{"compound": "SrAl2S4", "space_group": "Cccm", "method": "r2SCAN", "single-axis r.m.s. amplitude of vibration of Al at 0 K [pm]": 5.2, "single-axis r.m.s. amplitude of vibration of Al at room temperature [pm]": 9.7, "single-axis r.m.s. amplitude of vibration of S at 0 K [pm]": 5.4, "single-axis r.m.s. amplitude of vibration of S at room temperature [pm]": 10.2, "single-axis r.m.s. amplitude of vibration of Sr at 0 K [pm]": 4.8, "single-axis r.m.s. amplitude of vibration of Sr at room temperature [pm]": 11.5}
{"compound": "Mg8Mn3O11", "space_group": "R-3m", "system": "at 300 kelvin", "method": "r2SCAN+U", "a-axis lattice thermal conductivity [W/(m K)]": 14, "lattice thermal conductivity κl in the b direction [W/(m K)]": 14, "lattice thermal conductivity along [001] [W/(m K)]": 8.7}
{"compound": "ZnMnGeO4", "space_group": "Pnma", "method": "r2SCAN+U", "root-mean-square displacement of germanium atoms along a at 298 K [angstrom]": 0.077, "square root of the b-axis mean-square displacement of Ge at 298 K [angstrom]": 0.075, "u_rms of Ge along c at 298 K [angstrom]": 0.060, "root-mean-square displacement of oxygen atoms along a at 298 K [angstrom]": 0.092, "square root of the b-axis mean-square displacement of O at 298 K [angstrom]": 0.089, "u_rms of O along c at 298 K [angstrom]": 0.078}
{"compound": "CrN", "space_group": "P-6m2", "method": "r2SCAN", "frequency of the most intense Raman mode [1/cm]": 549}
{"compound": "HfZr2Pd4As4", "space_group": "Pm", "system": "holes", "method": "HSE06 + SOC", "maximum PF/τ at room temperature [×10¹⁰ W/(m K² s)]": 2.6, "maximum PF/τ at 600 K [×10¹⁰ W/(m K² s)]": 4.3, "maximum PF/τ at 900 K [×10¹⁰ W/(m K² s)]": 4.9}
{"compound": "Li2SnF6", "space_group": "P42/mnm", "method": "r2SCAN", "u_rms of Li along c at 298 K [angstrom]": 0.114, "u_rms of Li perpendicular to c at 298 K [angstrom]": 0.132, "u_rms of Sn along c at 298 K [angstrom]": 0.078, "u_rms of Sn perpendicular to c at 298 K [angstrom]": 0.083, "u_rms of F along c at 298 K [angstrom]": 0.104, "u_rms of F perpendicular to c at 298 K [angstrom]": 0.117}
{"compound": "SrBiO3", "space_group": "R3", "system": "at 300 kelvin", "method": "r2SCAN", "50% thermal conductivity accumulation frequency [1/cm]": 39, "90% thermal conductivity accumulation frequency [1/cm]": 122}
{"compound": "In2SeS2", "space_group": "P-3m1", "method": "r2SCAN+rVV10", "remark": "has imaginary modes", "most imaginary phonon frequency [1/cm]": -55, "highest lattice vibrational frequency [1/cm]": 314, "highest zone-center longitudinal optical phonon frequency [1/cm]": 303}